DFT results

| Compound | Space group | Method | Remark | Enthalpy of mixing ΔH_mix from the I4/mcm end members La3In4Cl and La3In4I [meV/atom] |
|---|---|---|---|---|
| La6In8ICl | I4/m | WC | doubtful: it includes the strain energy of another functional's geometry | -8.922 |